* Ru(OH)* → Ru* + OH* step on aluminum/ruthenium-terminated RuAl(110): rev-vdW-DF2 d$_{TS}$(Ru-O), breaking bond 2.58 Å, ν$_{imag}$ of the transition state (magnitude, slab frozen) 154 cm⁻¹, net adsorbate charge at the transition state from Bader analysis -1.31 e, ΔE$_{ZPE}$‡ for the forward reaction 0.01 eV